Computed values

DFT (r2SCAN) run on La12InSi6 in Im-3, No. 204 finished: spectral reflectance R(λ) at 450 nm = 49 %, spectral reflectance R(λ) at 550 nm = 56 %, spectral reflectance R(λ) at 633 nm = 57 %, spectral reflectance R(λ) at 650 nm = 56 %
DFT (r2SCAN) run on LiCu2Sn in P63/mmc, No. 194 finished: spectral reflectance R(λ) at 450 nm = 44 %, spectral reflectance R(λ) at 550 nm = 34 %, spectral reflectance R(λ) at 633 nm = 40 %, spectral reflectance R(λ) at 650 nm = 42 %
DFT (r2SCAN) run on LaAmO4 in R-3m, No. 166 finished: spectral reflectance R(λ) at 450 nm = 17 %, spectral reflectance R(λ) at 550 nm = 19 %, spectral reflectance R(λ) at 633 nm = 23 %, spectral reflectance R(λ) at 650 nm = 22 %
DFT (r2SCAN) run on Hf6CuAl2 in P-62m, No. 189 finished: spectral reflectance R(λ) at 450 nm = 55 %, spectral reflectance R(λ) at 550 nm = 57 %, spectral reflectance R(λ) at 633 nm = 56 %, spectral reflectance R(λ) at 650 nm = 55 %
DFT (r2SCAN) run on YPdCu in P-6m2, No. 187 finished: spectral reflectance R(λ) at 450 nm = 52 %, spectral reflectance R(λ) at 550 nm = 51 %, spectral reflectance R(λ) at 633 nm = 44 %, spectral reflectance R(λ) at 650 nm = 44 %
DFT (r2SCAN) run on SrCaAuSi3 in Fmmm, No. 69 finished: spectral reflectance R(λ) at 450 nm = 46 %, spectral reflectance R(λ) at 550 nm = 43 %, spectral reflectance R(λ) at 633 nm = 39 %, spectral reflectance R(λ) at 650 nm = 38 %
DFT (r2SCAN) run on Ba3ZnIn2 in Cmmm, No. 65 finished: spectral reflectance R(λ) at 450 nm = 63 %, spectral reflectance R(λ) at 550 nm = 64 %, spectral reflectance R(λ) at 633 nm = 63 %, spectral reflectance R(λ) at 650 nm = 62 %
DFT (r2SCAN) run on MgRh2IrB in P4/mmm, No. 123 finished: spectral reflectance R(λ) at 450 nm = 56 %, spectral reflectance R(λ) at 550 nm = 60 %, spectral reflectance R(λ) at 633 nm = 57 %, spectral reflectance R(λ) at 650 nm = 56 %
DFT (r2SCAN) run on Zn6GaAl5 in Cmmm, No. 65 finished: spectral reflectance R(λ) at 450 nm = 87 %, spectral reflectance R(λ) at 550 nm = 79 %, spectral reflectance R(λ) at 633 nm = 73 %, spectral reflectance R(λ) at 650 nm = 72 %
DFT (r2SCAN) run on Ba2CuO4 in I4/mmm, No. 139 finished: spectral reflectance R(λ) at 450 nm = 41 %, spectral reflectance R(λ) at 550 nm = 38 %, spectral reflectance R(λ) at 633 nm = 42 %, spectral reflectance R(λ) at 650 nm = 43 %
DFT (r2SCAN) run on BaIrSn2Ge in I4mm, No. 107 finished: spectral reflectance R(λ) at 450 nm = 48 %, spectral reflectance R(λ) at 550 nm = 50 %, spectral reflectance R(λ) at 633 nm = 54 %, spectral reflectance R(λ) at 650 nm = 55 %
DFT (r2SCAN) run on Sr2Pd6BiSb in C2/m, No. 12 finished: spectral reflectance R(λ) at 450 nm = 50 %, spectral reflectance R(λ) at 550 nm = 51 %, spectral reflectance R(λ) at 633 nm = 52 %, spectral reflectance R(λ) at 650 nm = 52 %